First-principles data

Q: What does r2SCAN give for an interstitial helium atom in Ti2GaC MAX phase?
A: The binding energy E_b of one inserted He atom is -2.33 eV, the effective volume of one added helium atom is 5.5 Å3 and the change in total cell magnetisation on addition of one helium atom is 0.00 μB.

Task: estimate the r2SCAN result for Zr2ZnIn3 in #65.
Answer: elongation of the equilibrium morphology 1.04, Wulff shape flatness 1.11, ⟨γ⟩_Wulff 1.24 J m-2, formation energy of a 5 nm nanoparticle -0.186 eV/atom and Wulff crystal sphericity 0.92

Task: estimate the DD-RSH-CAM with spin-orbit coupling result for HgZn3Te4 in #31.
Answer: theoretical electronic band gap 1.76 eV

Task: estimate the HSE06 result for Sr2PH in R-3m.
Answer: theoretical electronic band gap 2.02 eV

Task: estimate the r2SCAN+rVV10 result for Cs2MgBr4 in #62.
Answer: bulk elastic modulus 13 GPa

Q: What does r2SCAN give for Ru2WSi in #139?
A: The ρ is 12.36 g/cm3, the signed distance to the hull of all other phases (positive above) is 290 meV/atom, the atomization energy per atom is 6.38 eV/atom and the DOS at the Fermi level is 0.67 per eV per atom.

Q: What does r2SCAN give for PbTiO4 in #109?
A: The theoretical electronic band gap is 1.52 eV.

Q: What does HSE06 give for Ca3V4O13 in #15?
A: The theoretical direct band gap is 4.55 eV.